Computed values

Task: estimate the WC result for TiPt2Ga in Pmmn.
Answer: electronic density of states near the Fermi level (within about 0.4 eV) 0.580 states/eV per atom

Task: estimate the r²SCAN result for a neutral Ta vacancy (next to 1 Hf, 3 Ta and 12 V) in HfTa3V8 in P3m1 (36-atom cell).
Answer: electronic density of states near the Fermi level (within about 0.4 eV) 1.163 states/eV per atom

Task: estimate the HSEsol result for ZrPt3Se5Te3 in P3m1.
Answer: electronic density of states near the Fermi level (within about 0.4 eV) 0.254 states/eV per atom

Task: estimate the GGA-PBEsol result for platinum replacing nickel in Zr4NiP in P4/mcc (x_Pt = 25%).
Answer: electronic density of states near the Fermi level (within about 0.4 eV) 0.894 states/eV per atom

Q: What does HSE give for MgLaNi2Ga2 in P-3m1?
A: The electronic density of states near the Fermi level (within about 0.4 eV) is 0.477 states/eV per atom.

Task: estimate the GGA-PBEsol result for magnesium replacing indium in AuAgIn in I4mm (x_Mg = 11.1%).
Answer: electronic density of states near the Fermi level (within about 0.4 eV) 0.302 states/eV per atom

Q: What does r²SCAN+rVV10 give for cobalt replacing copper (next to 4 Cu, 2 Ge and 6 Zn) in Cu6Zn5Ge in P2/m (1/12 substitution) (remark: doubtful: the cells may differ in a second way, such as a distortion that only some of them made, so their differences needn't come from the stated change)?
A: The electronic density of states near the Fermi level (within about 0.4 eV) is 0.268 states/eV per atom.

Q: What does DFT-LDA give for a neutral iron antisite on the palladium site (next to 4 Hf and 8 Pd) in HfFePd6 in P4/mmm (32-atom supercell)?
A: The electronic density of states near the Fermi level (within about 0.4 eV) is 0.760 states/eV per atom, the spin polarization near E_F is -46.80 %, the net μ_spin per cell is 20.04 Bohr magnetons and the largest local magnetic moment (spin contribution) is 3.323 Bohr magnetons.